{"formula": "gaseous BMe2(PH3)", "case": "name: dimethyl(phosphine)boron", "xc": "ωB97X-D3(BJ)", "vibrational zero-point energy [eV]": 2.842}
{"formula": "gaseous SnH2(OH)⁻", "case": "singlet, anion of: dihydrido(hydroxo)tin", "xc": "ωB97X-D3(BJ)", "vibrational zero-point energy [eV]": 0.648, "lowest harmonic frequency [cm⁻¹]": 258, "maximum harmonic wavenumber ν̃_max [cm⁻¹]": 3896}